Computed values

Crystal  Symmetry  System  Functional  Remark  Hf–Se nearest-neighbour bond length for charge -1 [Å]  Hf dopant offset from the lattice site at q = -1 [Å]
monoclinic arsenic(III) selenide  P2$_{1}$/c  substitutional Hf impurity at the As site, Wyckoff position 4e, coordinated by 3 Se at 2.42 Å on average  r²SCAN+rVV10  this charge state isn't settled  2.60  0.67